First-principles data

CaF2 (space group Fm-3m), interstitial As
functional: r²SCAN
remark: the guest may have taken a host atom's site; this charge state isn't settled
minimum As–Ca interatomic distance in charge state -3: 2.62 Å